Simulation summary

formula  symmetry  system  functional  mean nearest-neighbor separation [Å]  height difference between the highest and lowest nuclei in the film [Å]  minimum interatomic distance [Å]
hcp hafnium metal(0001) surface  P6₃/mmc  thickness t = 10.0 Å  r2SCAN meta-GGA  2.983  7.355  2.983
Al1 Ba2(110) surface  C2/m  thickness t = 8.8 Å  r2SCAN meta-GGA  3.209  5.835  2.665
Pd1 Ru1 Zr2(110) surface  P4/mmm  thickness t = 4.6 Å  r2SCAN meta-GGA  2.640  2.327  2.605
Au3Cu7  C2/m  (100) surface, 19.9 Å film  r2SCAN meta-GGA  2.598  18.48  2.567